{"formula": "ordered SnS0.25Se0.25Te0.5", "sg": "R3m", "case": "+2.4% biaxial strain in the (11-20) plane", "xc": "PET-OMat-S (machine-learned potential)", "remark": "doubtful: the cells may differ in a second way, such as a distortion that only some of them made, so their differences needn't come from the stated change", "strain energy E_s [meV per atom]": 5.155}
{"formula": "Si1 Zr2", "sg": "I4/mcm", "case": "+1.6% biaxial strain in the (001) plane, other dimensions held", "xc": "DFT (PBEsol)", "calculated bandgap [eV]": 0.00, "experiment": "unstrained Si1 Zr2 (tetragonal, I4/mcm): band gap 0 eV (metallic, no gap)"}
{"formula": "La2 O5 Pd2", "sg": "P4_2/m", "xc": "SCAN+rVV10", "enthalpy of formation [eV/atom]": -2.55}
{"formula": "In2 Pb1 Sn1", "sg": "I-4m2", "case": "+2% uniaxial strain along [010]", "xc": "DFT-LDA", "remark": "doubtful", "mean Fermi velocity ⟨v_F⟩ [10⁵ m/s]": 10.14, "strain energy E_s [meV per atom]": 0.554}
{"formula": "Ca2HfTaSb4", "sg": "P2/m", "xc": "MACE-MPA-0 (machine-learned potential)", "arithmetic mean of the Voigt and Reuss shear moduli [GPa]": 29.87, "Hill Young's modulus E_H [GPa]": 75.98, "isotropic Poisson ratio (VRH)": 0.272, "aggregate compressional wave velocity V_P [km/s]": 3.659, "transverse elastic wave velocity in the polycrystal [km/s]": 2.049, "θ_D^el [K]": 226.2}
{"formula": "D022 MoNi3", "xc": "SCAN+rVV10", "D(E) averaged from about 0.2 eV below to about 0.2 eV above E_F [states/eV per atom]": 0.687, "mean Fermi velocity ⟨v_F⟩ [10⁵ m/s]": 3.324}
{"formula": "In6 Ir1", "sg": "P4/mmm", "case": "-2% biaxial strain in the (001) plane", "xc": "PET-OMAD-S (machine-learned potential)", "remark": "without LO-TO splitting", "highest optical phonon frequency at Γ [cm^-1]": 173}
{"formula": "tetragonal BaNi2As2", "xc": "optB86b-vdW", "enthalpy of formation [eV/atom]": -0.69}
{"formula": "Au1 Cu3 Y2", "sg": "P4mm", "xc": "DFT (r2SCAN)", "enthalpy of formation [eV/atom]": -0.34}
{"formula": "MgSc2Se", "sg": "R-3m", "xc": "MACE-MPA-0 (machine-learned potential)", "frequency of the lowest Γ-point optical mode (negative values denote imaginary frequencies) [cm^-1]": 135.4}
{"formula": "ordered ZnS0.25Se0.25Te0.5", "sg": "I-42m", "xc": "revPBE0", "average volume per atom [Å³/atom]": 25.6}
{"formula": "rock-salt CdS", "sg": "Fm-3m", "case": "+1% biaxial strain in the (110) plane", "xc": "hybrid DFT (HSE06)", "calculated bandgap [eV]": 1.15, "experiment": "unstrained CdS (hexagonal, P63mc): band gap 2.42 eV"}
{"formula": "H1 N1 Sr1", "sg": "Cmcm", "xc": "PBEsol+D3(BJ)", "remark": "doubtful: it includes the strain energy of another functional's geometry", "enthalpy of formation [eV/atom]": -0.84}
{"formula": "InGaAlP3", "sg": "Cc", "xc": "GFN1-xTB (tight binding)", "arithmetic mean of the Voigt and Reuss shear moduli [GPa]": 34.42, "Hill Young's modulus E_H [GPa]": 89.03, "isotropic Poisson ratio (VRH)": 0.293, "Vickers hardness (empirical model) [GPa]": 5.197, "aggregate compressional wave velocity V_P [km/s]": 5.677, "transverse elastic wave velocity in the polycrystal [km/s]": 3.069}
{"formula": "Al1 As2 In2 P1", "sg": "Cm", "xc": "PET-OMat-S (machine-learned potential)", "arithmetic mean of the Voigt and Reuss shear moduli [GPa]": 31.22, "Hill Young's modulus E_H [GPa]": 79.21, "isotropic Poisson ratio (VRH)": 0.269, "Vickers hardness (empirical model) [GPa]": 4.715, "aggregate compressional wave velocity V_P [km/s]": 4.632, "transverse elastic wave velocity in the polycrystal [km/s]": 2.606}
{"formula": "Ca1 Na1 P1", "sg": "F-43m", "xc": "PET-OMat-S (machine-learned potential)", "aggregate compressional wave velocity V_P [km/s]": 5.865, "transverse elastic wave velocity in the polycrystal [km/s]": 3.454, "θ_D^el [K]": 384.7}